First-principles data

DFT-r2SCAN run on orthorhombic SnHg₂Zn₂S₅ (No. 44) finished: calculated minimum direct energy gap = 1.500 eV
HSE06@PBE run on cubic Na₄Br₃Cl (No. 221), (001) biaxial strain, ε∥ = +2%, ε⊥ = 0 finished: calculated minimum direct energy gap = 5.422 eV